Cu2AlBS4 in C2
functional: vdW-DF-cx
median energy of the optical transitions: 5.735 eV

InScGe2O7 in C2/m
functional: r2SCAN meta-GGA
median energy of the optical transitions: 9.583 eV